Task: estimate the r²SCAN result for strontium palladium aluminum silicide (SrPdAlSi2) (I-4m2).
Answer: Sr 4d projected DOS at the Fermi level (states/eV per Sr atom) 0.30, Pd 4d projected DOS at the Fermi level (states/eV per Pd atom) 0.18, Al 3p projected DOS at the Fermi level (states/eV per Al atom) 0.084 and Si 3p projected DOS at the Fermi level (states/eV per Si atom) 0.23

Task: estimate the r²SCAN result for MnInTiS3 (Cmcm).
Answer: Mn 3d projected DOS at the Fermi level (states/eV per Mn atom) 0.25, In 5s projected DOS at the Fermi level (states/eV per In atom) 0.055, In 5p projected DOS at the Fermi level (states/eV per In atom) 0.15, Ti 3d projected DOS at the Fermi level (states/eV per Ti atom) 1.29 and S 3p projected DOS at the Fermi level (states/eV per S atom) 0.072

Q: What does r²SCAN give for cobalt nickel germanide (CoNiGe) (Pnma)?
A: The Co 3d projected DOS at the Fermi level (states/eV per Co atom) is 0.77, the Ni 3d projected DOS at the Fermi level (states/eV per Ni atom) is 0.61, the Ge 4s projected DOS at the Fermi level (states/eV per Ge atom) is 0.020 and the Ge 4p projected DOS at the Fermi level (states/eV per Ge atom) is 0.17.

Q: What does r²SCAN give for intermetallic RhCu8Zn6 (R-3)?
A: The Rh 4d projected DOS at the Fermi level (states/eV per Rh atom) is 0.62, the Cu 3d projected DOS at the Fermi level (states/eV per Cu atom) is 0.10 and the Zn 3d projected DOS at the Fermi level (states/eV per Zn atom) is 0.010.

Q: What does r²SCAN give for intermetallic Sc4PtAu3 (Pmmm)?
A: The Sc 3d projected DOS at the Fermi level (states/eV per Sc atom) is 0.73, the Pt 5d projected DOS at the Fermi level (states/eV per Pt atom) is 0.22 and the Au 5d projected DOS at the Fermi level (states/eV per Au atom) is 0.10.

Q: What does r²SCAN give for intermetallic Mg8Cu2Au (C2/m)?
A: The Cu 3d projected DOS at the Fermi level (states/eV per Cu atom) is 0.042 and the Au 5d projected DOS at the Fermi level (states/eV per Au atom) is 0.035.

Task: estimate the r²SCAN result for intermetallic Rh3IrGa4 (P4/mmm).
Answer: Rh 4d projected DOS at the Fermi level (states/eV per Rh atom) 0.55, Ir 5d projected DOS at the Fermi level (states/eV per Ir atom) 0.36, Ga 4s projected DOS at the Fermi level (states/eV per Ga atom) 0.060 and Ga 4p projected DOS at the Fermi level (states/eV per Ga atom) 0.15

Task: estimate the r²SCAN result for intermetallic Ni3Rh4Ir2 (C2/m).
Answer: Ni 3d projected DOS at the Fermi level (states/eV per Ni atom) 1.22, Rh 4d projected DOS at the Fermi level (states/eV per Rh atom) 1.03 and Ir 5d projected DOS at the Fermi level (states/eV per Ir atom) 1.17

Task: estimate the r²SCAN result for intermetallic Y2NiAg (P4/mmm).
Answer: Y 4d projected DOS at the Fermi level (states/eV per Y atom) 0.82, Ni 3d projected DOS at the Fermi level (states/eV per Ni atom) 0.57 and Ag 4d projected DOS at the Fermi level (states/eV per Ag atom) 0.071

Q: What does r2SCAN+rVV10 give for protactinium plutonium sulfide (Pa2PuS6) (C2/m)?
A: The Pa 6d projected DOS at the Fermi level (states/eV per Pa atom) is 0.046, the Pa 5f projected DOS at the Fermi level (states/eV per Pa atom) is 2.81, the Pu 6d projected DOS at the Fermi level (states/eV per Pu atom) is 0.060, the Pu 5f projected DOS at the Fermi level (states/eV per Pu atom) is 0.21 and the S 3p projected DOS at the Fermi level (states/eV per S atom) is 0.017.

Q: What does r²SCAN give for yttrium zirconium indium nitride (Y4Zr2In3N3) (C2/c)?
A: The Y 4d projected DOS at the Fermi level (states/eV per Y atom) is 0.55, the Zr 4d projected DOS at the Fermi level (states/eV per Zr atom) is 0.80, the In 5s projected DOS at the Fermi level (states/eV per In atom) is 0.034, the In 5p projected DOS at the Fermi level (states/eV per In atom) is 0.34 and the N 2p projected DOS at the Fermi level (states/eV per N atom) is 0.072.

Q: What does r²SCAN give for Cu2HgIn2S5 (Cm)?
A: The Cu 3d projected DOS at the Fermi level (states/eV per Cu atom) is 0.011, the Hg 5d projected DOS at the Fermi level (states/eV per Hg atom) is 0.001, the In 5s projected DOS at the Fermi level (states/eV per In atom) is 0.00, the In 5p projected DOS at the Fermi level (states/eV per In atom) is 0.00 and the S 3p projected DOS at the Fermi level (states/eV per S atom) is 0.004.

Task: estimate the r²SCAN result for intermetallic CrNi (P4/mmm).
Answer: Cr 3d projected DOS at the Fermi level (states/eV per Cr atom) 0.73 and Ni 3d projected DOS at the Fermi level (states/eV per Ni atom) 0.69

Q: What does r²SCAN give for Ir2MoIn (P4/mmm)?
A: The Ir 5d projected DOS at the Fermi level (states/eV per Ir atom) is 0.39, the Mo 4d projected DOS at the Fermi level (states/eV per Mo atom) is 0.78, the In 5s projected DOS at the Fermi level (states/eV per In atom) is 0.020 and the In 5p projected DOS at the Fermi level (states/eV per In atom) is 0.14.

Task: estimate the r2SCAN+rVV10 result for strontium gallium tin phosphide (Sr2GaSnP) (P2_1/m).
Answer: Sr 4d projected DOS at the Fermi level (states/eV per Sr atom) 0.032, Ga 4s projected DOS at the Fermi level (states/eV per Ga atom) 0.002, Ga 4p projected DOS at the Fermi level (states/eV per Ga atom) 0.050, Sn 5s projected DOS at the Fermi level (states/eV per Sn atom) 0.00, Sn 5p projected DOS at the Fermi level (states/eV per Sn atom) 0.012 and P 3p projected DOS at the Fermi level (states/eV per P atom) 0.015

Q: What does r²SCAN give for Ba6O3NF2 (C2/m)?
A: The Ba 5d projected DOS at the Fermi level (states/eV per Ba atom) is 0.37, the O 2p projected DOS at the Fermi level (states/eV per O atom) is 0.012, the N 2p projected DOS at the Fermi level (states/eV per N atom) is 0.030 and the F 2p projected DOS at the Fermi level (states/eV per F atom) is 0.008.

Task: estimate the r²SCAN result for MgRh6Ge3P (P-6m2).
Answer: Rh 4d projected DOS at the Fermi level (states/eV per Rh atom) 0.50, Ge 4s projected DOS at the Fermi level (states/eV per Ge atom) 0.038, Ge 4p projected DOS at the Fermi level (states/eV per Ge atom) 0.18 and P 3p projected DOS at the Fermi level (states/eV per P atom) 0.14

Q: What does r²SCAN give for intermetallic YMgAgCd (F-43m)?
A: The Y 4d projected DOS at the Fermi level (states/eV per Y atom) is 1.10, the Ag 4d projected DOS at the Fermi level (states/eV per Ag atom) is 0.053 and the Cd 4d projected DOS at the Fermi level (states/eV per Cd atom) is 0.011.

Q: What does r²SCAN give for SmIr4B4 (P42/n)?
A: The Sm 5d projected DOS at the Fermi level (states/eV per Sm atom) is 0.28, the Ir 5d projected DOS at the Fermi level (states/eV per Ir atom) is 0.35 and the B 2p projected DOS at the Fermi level (states/eV per B atom) is 0.093.

Task: estimate the r²SCAN result for La4RhAl12 (Im-3m).
Answer: La 5d projected DOS at the Fermi level (states/eV per La atom) 0.38, La 4f projected DOS at the Fermi level (states/eV per La atom) 0.087, Rh 4d projected DOS at the Fermi level (states/eV per Rh atom) 0.23 and Al 3p projected DOS at the Fermi level (states/eV per Al atom) 0.21

Task: estimate the r²SCAN result for intermetallic Ba2MgZn2 (C2/c).
Answer: Ba 5d projected DOS at the Fermi level (states/eV per Ba atom) 1.41 and Zn 3d projected DOS at the Fermi level (states/eV per Zn atom) 0.006

Q: What does r²SCAN give for intermetallic BaCaAg3 (Cmcm)?
A: The Ba 5d projected DOS at the Fermi level (states/eV per Ba atom) is 0.65, the Ca 3d projected DOS at the Fermi level (states/eV per Ca atom) is 0.47 and the Ag 4d projected DOS at the Fermi level (states/eV per Ag atom) is 0.026.

Task: estimate the r²SCAN result for Y5Ni3 (P63/mcm).
Answer: Y 4d projected DOS at the Fermi level (states/eV per Y atom) 1.04 and Ni 3d projected DOS at the Fermi level (states/eV per Ni atom) 0.34

Task: estimate the r²SCAN result for intermetallic Ca2ZnAl (P4/mmm).
Answer: Ca 3d projected DOS at the Fermi level (states/eV per Ca atom) 0.47, Zn 3d projected DOS at the Fermi level (states/eV per Zn atom) 0.006 and Al 3p projected DOS at the Fermi level (states/eV per Al atom) 0.71

Q: What does r²SCAN give for yttrium iridium zinc germanide (Y2Ir4ZnGe3) (P-4m2)?
A: The Y 4d projected DOS at the Fermi level (states/eV per Y atom) is 0.80, the Ir 5d projected DOS at the Fermi level (states/eV per Ir atom) is 0.47, the Zn 3d projected DOS at the Fermi level (states/eV per Zn atom) is 0.020, the Ge 4s projected DOS at the Fermi level (states/eV per Ge atom) is 0.047 and the Ge 4p projected DOS at the Fermi level (states/eV per Ge atom) is 0.46.

Task: estimate the r²SCAN result for zirconium iron nitride (Zr6Fe2N) (P2_1/c).
Answer: Zr 4d projected DOS at the Fermi level (states/eV per Zr atom) 0.67, Fe 3d projected DOS at the Fermi level (states/eV per Fe atom) 0.61 and N 2p projected DOS at the Fermi level (states/eV per N atom) 0.056

Task: estimate the r²SCAN result for vanadium ruthenium silicide (V4Ru5Si) (P4/mmm).
Answer: V 3d projected DOS at the Fermi level (states/eV per V atom) 1.47, Ru 4d projected DOS at the Fermi level (states/eV per Ru atom) 0.49 and Si 3p projected DOS at the Fermi level (states/eV per Si atom) 0.069

Task: estimate the r²SCAN result for intermetallic Zr3RhAu2Zn3 (P-62m).
Answer: Zr 4d projected DOS at the Fermi level (states/eV per Zr atom) 1.07, Rh 4d projected DOS at the Fermi level (states/eV per Rh atom) 0.28, Au 5d projected DOS at the Fermi level (states/eV per Au atom) 0.10 and Zn 3d projected DOS at the Fermi level (states/eV per Zn atom) 0.011

Q: What does r²SCAN give for zirconium rhodium antimonide (Zr2Rh5Sb) (Pbam)?
A: The Zr 4d projected DOS at the Fermi level (states/eV per Zr atom) is 0.019, the Rh 4d projected DOS at the Fermi level (states/eV per Rh atom) is 0.052, the Sb 5s projected DOS at the Fermi level (states/eV per Sb atom) is 0.005 and the Sb 5p projected DOS at the Fermi level (states/eV per Sb atom) is 0.022.

Task: estimate the r²SCAN result for intermetallic Sr2Ag2In (C2/m).
Answer: Sr 4d projected DOS at the Fermi level (states/eV per Sr atom) 0.66, Ag 4d projected DOS at the Fermi level (states/eV per Ag atom) 0.047, In 5s projected DOS at the Fermi level (states/eV per In atom) 0.048 and In 5p projected DOS at the Fermi level (states/eV per In atom) 1.05

Task: estimate the r²SCAN result for IrAl2 (Cmcm).
Answer: Ir 5d projected DOS at the Fermi level (states/eV per Ir atom) 0.17 and Al 3p projected DOS at the Fermi level (states/eV per Al atom) 0.13

Q: What does r²SCAN give for palladium platinum antimonide (PdPt14Sb) (Cmmm)?
A: The Pd 4d projected DOS at the Fermi level (states/eV per Pd atom) is 0.89, the Pt 5d projected DOS at the Fermi level (states/eV per Pt atom) is 1.03, the Sb 5s projected DOS at the Fermi level (states/eV per Sb atom) is 0.10 and the Sb 5p projected DOS at the Fermi level (states/eV per Sb atom) is 0.19.